- InTe, sheet, two layers, parallel, Te over Te: PBE+D3 ionization energy 5.2 eV
- PbCl₂, sheet, two monolayers in the same orientation, chlorine above chlorine: rev-vdW-DF2 ionization energy 7.5 eV
- ordered In₀.₅Ga₀.₅Se, sheet, 2L, θ = 180°, Se atop In: HSEsol (remark: doubtful) ionization energy 6.2 eV
- BP, sheet, two monolayers in the same orientation, boron above boron: LDA ionization energy 5.0 eV
- SnS₂, sheet, two monolayers in the same orientation, sulfur above tin: optB88-vdW ionization energy 6.9 eV
- GaS, sheet, two monolayers in the same orientation, sulfur above sulfur: vdW-DF-cx ionization energy 6.2 eV
- MoTe₂, sheet, 180°-twisted bilayer, Te-on-Te stacking: optB86b-vdW ionization energy 5.1 eV
- CdBr₂, sheet: rev-vdW-DF2 ionization energy 7.4 eV
- CdCl₂, sheet: r2SCAN+D3(BJ) ionization energy 8.4 eV
- InS, sheet, bilayer, 0° twist, S at the hollow site: LDA ionization energy 6.3 eV
- InSe, sheet, two monolayers in the same orientation, selenium above selenium: PBE+D3 ionization energy 5.8 eV
- BiSbSTe2, sheet: HSE06 (remark: doubtful) ionization energy 6.4 eV